Ca2LaSiN in No. 123 / r2SCAN / real dielectric function ε1(633 nm) 9.8 / imaginary part of the dielectric function at 633 nm 8.1